hcp cobalt, applied [1-100]–[0001] shear of +3% by PET-OMat-S (machine-learned potential) → energy relative to the unstrained cell 2.424 meV/atom, shear stress 2.381 GPa
cubic aluminum arsenide, -0.75% biaxial strain parallel to (110) by r²SCAN → energy relative to the unstrained cell 1.308 meV/atom, mean in-plane stress, positive in tension -1.229 GPa
rhombohedral In₇P₂As₃Sb₂ [R3m], uniaxial [1-100] strain of -0.75% by r²SCAN → energy relative to the unstrained cell 0.259 meV/atom, uniaxial stress, positive in tension -0.459 GPa
orthorhombic barium zincate [Cmcm], ε_biax = +2% in the (010) plane, all other strains zero by rigid-ion Morse (force field) → energy relative to the unstrained cell 6.933 meV/atom, mean in-plane stress, positive in tension 3.428 GPa
tetragonal phosphonium bromide [P4/nmm], applied [100]–[001] shear of +3% by MACE-MPA-0+D3(BJ) (machine-learned potential) → energy relative to the unstrained cell 0.705 meV/atom, shear stress 0.565 GPa
orthorhombic InGaS₃ [Cmc2₁], ε_biax = +1.5% in the (010) plane, all other strains zero by rVV10 → energy relative to the unstrained cell 4.218 meV/atom, mean in-plane stress, positive in tension 1.888 GPa
orthorhombic Fr₃CsPt₂H₄ [Amm2], -1.5% biaxial strain parallel to (100) by r2SCAN-L → energy relative to the unstrained cell 2.029 meV/atom, mean in-plane stress, positive in tension -0.634 GPa
hexagonal SrHgSi [P6₃/mmc], uniaxial [0001] strain of +2.4% by PBEsol → energy relative to the unstrained cell 2.021 meV/atom
monoclinic SnSi₆C [Pm], -0.75% biaxial strain parallel to (100) by WC → energy relative to the unstrained cell 1.507 meV/atom, mean in-plane stress, positive in tension -1.751 GPa
RbKAuAs [P21/m], -0.75% biaxial strain in the (010) plane by r²SCAN → energy relative to the unstrained cell 0.496 meV/atom, mean in-plane stress, positive in tension -0.342 GPa
tetragonal Cs₂SeI₄ [I4/mmm], +2.4% biaxial strain parallel to (001) by PBEsol → energy relative to the unstrained cell 1.940 meV/atom, mean in-plane stress, positive in tension 0.247 GPa
monoclinic In₂ZrF₆ [C2/m], uniaxial [100] strain of -1% by r²SCAN → energy relative to the unstrained cell 0.294 meV/atom, uniaxial stress, positive in tension -0.440 GPa
rhombohedral Ca₂AsPS₆ [R3], ε_biax = +1% in the (0001) plane, all other strains zero by vdW-DF3-opt2 → energy relative to the unstrained cell 1.282 meV/atom, mean in-plane stress, positive in tension 0.867 GPa
33R-silicon carbide, +1.5% biaxial strain parallel to (0001) by PBEsol → energy relative to the unstrained cell 8.375 meV/atom, mean in-plane stress, positive in tension 8.409 GPa
rhombohedral Be₂Zn₃Se₄Te [R3m], -2% biaxial strain parallel to (11-20) by SevenNet-0+D3(BJ) (machine-learned potential) → energy relative to the unstrained cell 5.744 meV/atom, mean in-plane stress, positive in tension -2.149 GPa
trigonal B₆Sb₅P [P31m], applied [11-20]–[0001] shear of +4.5% by PBEsol → energy relative to the unstrained cell 8.282 meV/atom, shear stress 3.556 GPa